With r²SCAN+rVV10//PBE0-D3(BJ), we obtain for the gas-phase reaction WO2I → WOI + O (remark: not checked against measurements) a reaction enthalpy at 298 K of 702.7 kJ/mol. With r²SCAN-D4//ωB97X-D3(BJ), we obtain for the gas-phase ligand-exchange reaction GaF3 + AlH(CH3)2 → GaHF2 + Al(CH3)2F (remark: not checked against measurements) an enthalpy of reaction at 298 K of -144.4 kJ/mol. Calculations on the protolytic elimination of HF from MoO2F2 + HI to form MoO2FI in the gas phase with r²SCAN-D4//ωB97X-D3(BJ) (remark: the same calculation in ωB97M-V missed its lab check on transition metals' reaction enthalpies) yield an enthalpy of reaction at 298 K of 6.4 kJ/mol. Calculations on the gas-phase reaction Pd(Me-amd)2 + H2O → Pd(OH)(Me-amd) + HMe-amd (Me-amd: N,N'-dimethylacetamidinato) with ωB97M(2)//PBE0-D3(BJ) (remark: not checked against measurements) yield a reaction enthalpy at 298 K of 143.2 kJ/mol. With ωB97M(2)//PBE0-D3(BJ), we obtain for the gas-phase reaction SiH2Br2 + NH3 → SiHBr2(NH2) + H2 a reaction enthalpy at 298 K of -55.9 kJ/mol. With PW6B95-D3(BJ)//ωB97X-D3(BJ), we obtain for the gas-phase ligand exchange SiF4 + AlH(CH3)2 → SiHF3 + Al(CH3)2F (remark: not checked against measurements) an enthalpy of reaction at 298 K of -54.2 kJ/mol. Calculations on the gas-phase silylation InCl3 + SiH2Cl2 → In(SiHCl2)Cl2 + HCl with CCSD(T)//ωB97X-D3(BJ) (remark: not checked against measurements) yield an enthalpy of reaction at 298 K of 69.8 kJ/mol. With rev-vdW-DF2//PBE0-D3(BJ), we obtain for the gas-phase reaction SiCl3N(CH3)2 → CH3NCH2 + SiHCl3 (remark: not checked against measurements) a reaction enthalpy at 298 K of 154.5 kJ/mol. Calculations on MoO2I2 + SiH4 → Mo(SiH3O)(OH)I2 (addition, gas phase) with ωB97M-V//ωB97X-D3(BJ) (remark: not checked against measurements) yield an enthalpy of reaction at 298 K of -107.9 kJ/mol, a reaction Gibbs energy Δ_rG at 100 °C and 1 bar of -65.4 kJ/mol, a reaction Gibbs energy Δ_rG at 200 °C and 1 bar of -53.3 kJ/mol, a reaction Gibbs energy Δ_rG at 300 °C and 1 bar of -41.2 kJ/mol and a reaction Gibbs energy Δ_rG at 400 °C and 1 bar of -29.3 kJ/mol. With r²SCAN-D4//PBE0-D3(BJ), we obtain for the gas-phase reaction Zn(C2H5)(hfac) → Zn(hfac) + C2H5 (hfac: hexafluoroacetylacetonate) (remark: not checked against measurements) a reaction enthalpy at 298 K of 261.8 kJ/mol. With CCSD(T)//PBE0-D3(BJ), we obtain for the gas-phase reaction NiI2 → NiI + I (remark: not checked against measurements; the program warned about an electronic state; spin-orbit coupling is treated only roughly) a reaction enthalpy at 298 K of 221.8 kJ/mol. With r²SCAN-D4//PBE0-D3(BJ), we obtain for the gas-phase reaction CH3CHCHCCH → CH2CCHCCH + H2 (remark: not checked against measurements) a reaction enthalpy at 298 K of 181.3 kJ/mol.